DFT results

Calculations on Ag3Al5 (P1, triclinic) with r²SCAN-L yield a density of states within about 0.4 eV of the Fermi level of 0.286 states/eV per atom.
With HSE06, we obtain for bismuth substituting for indium in Sc3InS (R-3m, rhombohedral) (1 in 7) (remark: doubtful: it includes the strain energy of another functional's geometry) a substitution energy of 0.54 eV.